Calculated properties

Task: estimate the r²SCAN+rVV10 result for monoclinic Co2RhSb3 [P2/m].
Answer: density 8.69 g/cm³, energy above competing phases 50 meV/atom, cohesive energy 4.27 eV/atom and states at Fermi level 0.34 per eV per atom

Q: What does LDA+U, by the generalised Bloch theorem give for tetragonal Mn4O5Zn [I-4]?
A: The period of the spin spiral, by the generalised Bloch theorem is 16 Å.

Task: estimate the r²SCAN result for orthorhombic FeK4Te3 [Cmc21].
Answer: largest atomic moment 3.43 μB, magnetisation 0.00 T and lead of parallel spins over the best other order -9 meV per magnetic atom

Q: What does HSE06 give for trigonal BrIMg [P3m1]?
A: The theoretical band gap is 4.3 eV.